{"formula": "Ru2VMg(110) slab", "sg": "P4/mmm, No. 123", "case": "8.4 Å thick film", "xc": "HSE06 hybrid DFT", "work function [eV]": 4.47}
{"formula": "C14 Laves phase Tc2Sc(10-10) slab", "case": "4.5 Å thick film", "xc": "r2SCAN+SOC", "work function [eV]": 3.70}
{"formula": "Al2Co3Mo3(10-10) slab", "sg": "R32, No. 155", "case": "10.0 Å thick film", "xc": "HSE12s", "work function [eV]": 4.41}
{"formula": "Ti2ZrMoC4", "sg": "R3m", "case": "(11-20) surface, 7.8 Å film", "xc": "DFT (PBEsol)", "work function [eV]": 3.81}
{"formula": "RuIr4", "sg": "I4/m", "case": "(100) surface, 15.1 Å film", "xc": "DFT (PBEsol)", "work function [eV]": 5.19}
{"formula": "Pt3Hf2(001) slab", "sg": "I4/mmm, No. 139", "case": "21.8 Å thick film", "xc": "r2SCAN meta-GGA", "work function [eV]": 5.12}
{"formula": "neptunium(III) iodide(0001) slab", "sg": "P6_3/m, No. 176", "case": "9.1 Å thick film", "xc": "DFT (PBEsol)", "remark": "not the ground state; doubtful", "work function [eV]": 4.76}
{"formula": "In2Au3Pd(100) slab", "sg": "C2/m, No. 12", "case": "5.9 Å thick film", "xc": "DFT (PBEsol)", "remark": "doubtful: the k-mesh, or the interpolation on it, may be too coarse", "work function [eV]": 4.48}
{"formula": "CaPb", "sg": "P4/mmm", "case": "(110) surface, 15.1 Å film", "xc": "r2SCAN meta-GGA", "work function [eV]": 2.96}
{"formula": "Nb3C2", "sg": "R-3c", "case": "(0001) surface, 12.5 Å film", "xc": "HSE06 hybrid DFT", "work function [eV]": 4.71}
{"formula": "Rh3Cu7", "sg": "C2/m", "case": "(100) surface, 12.9 Å film", "xc": "r2SCAN meta-GGA", "work function [eV]": 4.33}
{"formula": "BiCuYb(10-10) slab", "sg": "P6_3mc, No. 186", "case": "15.9 Å thick film", "xc": "r2SCAN meta-GGA", "work function [eV]": 4.05}
{"formula": "InZn2Hf3", "case": "slab model of the (101) surface, ~12 Å slab cut parallel to {301} of the tetragonal parent structure, with Cu occupying the outermost Zn sites", "xc": "HSEsol", "work function [eV]": 4.06}
{"formula": "AlAg4Au(010) slab", "sg": "Cmmm, No. 65", "case": "6.3 Å thick film", "xc": "HSE06 hybrid DFT", "remark": "doubtful: the k-mesh, or the interpolation on it, may be too coarse", "work function [eV]": 4.32}
{"formula": "Pt7Rh3(100) slab", "sg": "C2/m, No. 12", "case": "20.6 Å thick film", "xc": "r2SCAN meta-GGA", "work function [eV]": 4.91}
{"formula": "Sn3CuAuCo(10-10) slab", "sg": "P-3m1, No. 164", "case": "3.5 Å thick film", "xc": "HSE06 hybrid DFT", "work function [eV]": 4.46}
{"formula": "InPd2Y2", "case": "slab model of the (100) surface, ~8 Å thick, outermost Pd replaced by Cu", "xc": "HSE06 hybrid DFT", "work function [eV]": 3.33}
{"formula": "Pd7LaAs2(100) slab", "sg": "I4/mmm, No. 139", "case": "8.3 Å thick film", "xc": "HISS", "work function [eV]": 4.08}
{"formula": "PdGa3", "case": "(100) film, about 8 Å thick, with Cd for the outermost Ga", "xc": "optB88-vdW", "work function [eV]": 4.39}
{"formula": "CuHfGe2(100) slab", "sg": "P4/nmm, No. 129", "case": "3.8 Å thick film", "xc": "HISS+SOC", "work function [eV]": 4.56}
{"formula": "Ni4CaGe6(001) slab", "sg": "I-42m, No. 121", "case": "4.4 Å thick film", "xc": "DFT (PBEsol)", "work function [eV]": 4.47}
{"formula": "ZnAuLa2Si2(11-20) slab", "sg": "P-6m2, No. 187", "case": "6.4 Å thick film", "xc": "HSEsol", "work function [eV]": 3.78}
{"formula": "Sr2Ga2Ge", "sg": "C2/m", "case": "(010) surface, 8.4 Å film", "xc": "HISS", "work function [eV]": 3.36}
{"formula": "TaIrZn2", "sg": "F-43m", "case": "(110) surface, 8.7 Å film", "xc": "HSE06 hybrid DFT", "work function [eV]": 4.55}
{"formula": "Nb5S2(110) slab", "sg": "I4/mmm, No. 139", "case": "11.8 Å thick film", "xc": "r2SCAN meta-GGA", "work function [eV]": 4.12}
{"formula": "Sc6As2S", "sg": "C2/m", "case": "(010) surface, 7.4 Å film", "xc": "BEEF-vdW", "work function [eV]": 3.39}
{"formula": "SrIn5", "sg": "Cmmm", "case": "(100) surface, 9.4 Å film", "xc": "WC", "work function [eV]": 3.39}
{"formula": "ZnNiBe6(11-20) slab", "sg": "R-3m, No. 166", "case": "3.7 Å thick film", "xc": "DFT (PBEsol)", "work function [eV]": 4.98}
{"formula": "Rh3V(0001) slab", "sg": "P6_3/mmc, No. 194", "case": "6.4 Å thick film", "xc": "DFT-LDA", "work function [eV]": 5.10}
{"formula": "YB6", "sg": "Pm-3m", "case": "(110) surface, 8.6 Å film", "lab value": "YB6 (Pm-3m): work function = 2.22 eV (thermionic emission)", "xc": "DFT-LDA", "work function [eV]": 5.48}
{"formula": "TiWSi2(100) slab", "sg": "Pmn2_1, No. 31", "case": "4.0 Å thick film", "xc": "DFT (PBEsol)", "work function [eV]": 4.64}
{"formula": "Co2MoTi3(101) slab", "sg": "P4/mmm, No. 123", "case": "8.6 Å thick film", "xc": "DFT (PBEsol)", "work function [eV]": 4.19}